{"formula": "TaRu2Al2Ge", "sg": "I4/mmm, No. 139", "xc": "hybrid DFT (HSE06)", "cell volume per atom [Å3/atom]": 14.2}
{"formula": "Zr6Co4AgAu", "sg": "I4/mmm, No. 139", "xc": "DFT (r2SCAN)", "cell volume per atom [Å3/atom]": 17.2}
{"formula": "Cd3CaO4", "sg": "Cmmm", "xc": "DFT (r2SCAN)", "cell volume per atom [Å3/atom]": 13.3}
{"formula": "Cd4SSe2Te", "sg": "P-4m2, No. 115", "xc": "DFT-PBEsol", "cell volume per atom [Å3/atom]": 28.7}
{"formula": "ZrSn3SSe7", "sg": "P3m1", "xc": "r²SCAN+D3(BJ)", "cell volume per atom [Å3/atom]": 25.7}
{"formula": "TaCo2Al3", "sg": "P4/mmm", "xc": "SevenNet-0 (machine-learned potential)", "cell volume per atom [Å3/atom]": 13.5}
{"formula": "URh2Sn2", "sg": "I4/mmm, No. 139", "xc": "hybrid DFT (HSE06)", "remark": "not the ground state", "cell volume per atom [Å3/atom]": 21.3}
{"formula": "Sc3C2", "sg": "R-3m, No. 166", "case": "under 10 GPa", "xc": "MACE-MPA-0 (machine-learned potential)", "cell volume per atom [Å3/atom]": 14.8}